First-principles data

[PBEsol] GB diffusion of W in fcc Ir, Σ9 (221)[1-10] symmetric tilt boundary (remark: the same calculation in r2SCAN missed its lab check): segregation energy relative to the most stable site in bulk Ir (negative = favourable) = -0.20 eV